[rev-vdW-DF2//r²SCAN+rVV10] H-terminated diamond(100)-(2×1), one H per dimer atom, after adsorption of 4.0 HF per nm², removal of one surface atom as CH2(g), cell area 1.01 nm² (remark: not checked against measurements; a rebuilt layer, which a real surface needn't reach; an upper bound): E_removal (easiest site found, any ligands from the surface) = 6.03 eV
[r²SCAN+rVV10] Br adsorbed on clean Si(111)-2×2 (adatom and rest-atom structure), 3.9 atoms/nm², removal of one surface atom as SiBr4(g), cell area 1.53 nm² (remark: not checked against measurements; an upper bound): E_removal (easiest site found, any ligands from the surface) = 5.33 eV
[HSE06//r²SCAN+rVV10] initially bare tetragonal SrTiO3(001), SrO-ended, after adsorbing 2.5 HCl per nm², removal of one surface atom as SrCl2(g), 1.21 nm² cell (remark: not checked against measurements; an upper bound): E_removal (easiest site found, any ligands from the surface) = 3.69 eV
[RPBE//r²SCAN+rVV10] F-substituted hydroxylated MgO(111) (13.1 bridging OH/nm² before substitution, 3.3 OH/nm² replaced), removal of one surface atom as MgF2(g), cell area 0.92 nm² (remark: not checked against measurements; an upper bound): E_removal (easiest site found, any ligands from the surface) = 5.73 eV
[rev-vdW-DF2//r²SCAN+rVV10] O-covered buckled-dimer Si0.5Ge0.5(100)-p(2×2) (19.6 O per nm², starting from the bare surface), removal of one surface atom as Ge(g), cell area 1.23 nm² (remark: not checked against measurements; a rebuilt layer, which a real surface needn't reach; an upper bound; one random arrangement of the alloy): E_removal (easiest site found, any ligands from the surface) = 3.94 eV
[rev-vdW-DF2//r²SCAN+rVV10] Ir(111)-(2×2)-O (0.25 ML O in fcc hollows) with 11.8 F per nm² adsorbed, removal of one surface atom as IrF6(g), cell area 1.02 nm² (remark: not checked against measurements; a rebuilt layer, which a real surface needn't reach; an upper bound; r2SCAN+rVV10's magnetism here may be an artefact): E_removal (easiest site found, any ligands from the surface) = 2.39 eV
[HSE06//r²SCAN+rVV10] I-covered InP(110) at a coverage of 4.1 I atoms/nm², starting from the clean surface, removal of one surface atom as PI3(g), cell area 1.47 nm² (remark: not checked against measurements; a rebuilt layer, which a real surface needn't reach; an upper bound): E_removal (easiest site found, any ligands from the surface) = 5.65 eV
[HSE06//r²SCAN+rVV10] GaN(10-10), initially unterminated, after 4.1 N/nm² were exchanged for 3 F each, removal of one surface atom as GaF3(g), cell area 0.99 nm² (remark: not checked against measurements; an upper bound): E_removal (easiest site found, any ligands from the surface) = 2.28 eV